Computed values

Q: What does LDA+SOC give for Al4P3As in P-4m2 (+2.25% biaxial strain in the (001) plane)?
A: The hole mass (harmonic mean over directions) is 0.291 m_e.